Simulation summary

At the GGA-PBE level, MnTiAsSb (space group No. 156) shows a formation energy of -0.39 eV/atom.